- Pb2HgSe3 (P-3m1, trigonal), at p = 6 GPa: mBJ calculated smallest direct gap 0.906 eV
- AlCu (R-3m), -1.2% uniaxial strain along [0001]: EAM (force field) (remark: without LO-TO splitting) highest zone-center phonon 304 cm-1
- Nb2Mo2SSe7 (P3m1), +0.5% biaxial strain in the (0001) plane: PBE+D3(BJ) lattice constant a 3.352 Å, lattice constant c 25.00 Å, density 6.569 g/cm³, mean distance to the nearest neighbour 2.542 Å, shortest distance from Mo to its first shell of neighbours 2.541 Å, longest distance from Mo to its first shell of neighbours 2.543 Å
- Cd2HgF6 (P-3m1), -1.5% biaxial strain in the (0001) plane: GLLB-SC calculated smallest direct gap 4.397 eV
- spinel LiTi2O4 (Fd-3m, cubic), under biaxial strain of -1.5% in the (001) plane: GFN1-xTB (tight binding) density of states within about 0.4 eV of the Fermi level 0.493 states/eV per atom, energy relative to the unstrained cell 1.997 meV/atom, mean in-plane stress, positive in tension -2.885 GPa
- CuInGeSe4 (I-4, tetragonal), under biaxial strain of -1% in the (001) plane: PBE+D3(BJ) energy relative to the unstrained cell 0.587 meV/atom, mean in-plane stress, positive in tension -0.381 GPa
- L12 Fe3Pd (Pm-3m): revPBE magnetic moment 2.1 μB/atom
- Li4SrSe2Cl2 (P4/mmm, tetragonal): PET-MAD-S 1.6 (machine-learned potential) (remark: without LO-TO splitting) highest zone-center phonon 472 cm-1
- CuCsClI (P4/mmm): DFT (PBEsol) electron effective mass 0.31 m_e
- MoReTe4 (P-6m2, hexagonal): rSCAN (remark: doubtful: it includes the strain energy of another functional's geometry) formation energy -0.1 eV/atom
- Cs3HI2 (P4/mmm, tetragonal): PET-OMat-S+D3(BJ) (machine-learned potential) volume 55 Å³/atom
- hcp Ru (P63/mmc): EAM (force field) bulk modulus 458 GPa [observed: bulk modulus = 320.8 GPa (298 K, isothermal)]
- SnZnO2 (P3m1): PBE+D3 (remark: doubtful: the gap is so narrow that the bands may be crossed or inverted) calculated smallest direct gap 0.492 eV
- RuCoNi2 (Cc, monoclinic), uniaxial strain ε = +2.4% along [100]: DFT (PBE) longest distance from Co to its first shell of neighbours 2.656 Å, mean transverse strain -0.649 %
- ordered Hf0.5Zr0.5Zn3 (I4mm, tetragonal): RPBE density of states within about 0.2 eV of the Fermi level 0.340 states/eV per atom
- GeSi2 (Imm2, orthorhombic), under biaxial strain of +0.8% in the (001) plane: DFT (LDA) calculated smallest direct gap 0.984 eV